Calculated properties

crystal, space group, functional, total magnetic moment per atom [Bohr magnetons per atom]
CsMn(CN)3, Fm-3m, DFT (r2SCAN), 0.12
Mn2FeSe4, "C2/m, No. 12", DFT (r2SCAN), 0.57
CrFeRuAl, "Imm2, No. 44", DFT (r2SCAN), 0.00
CuFe2(PO4)3, "R-3c, No. 167", r2SCAN+U, 0.00
TiTa2Fe8Al, "P3m1, No. 156", DFT (r2SCAN), 1.26
EuPt2As2, "P4/nmm, No. 129", DFT (r2SCAN), 0.00
MnRh2Pt3, "C2/c, No. 15", DFT (r2SCAN), 0.00
Zr4C2S, "R-3m, No. 166", DFT (r2SCAN), 0.04
MnAl2Sb2(PO4)6, "R-3, No. 148", r2SCAN+U, 0.14
CsBiCuBr6, "P1, No. 1", r2SCAN+rVV10, 0.11
LiMnNpS4, "C2/c, No. 15", DFT (r2SCAN), 1.00
FrFeI3, "C2/c, No. 15", r2SCAN+U+rVV10, 0.00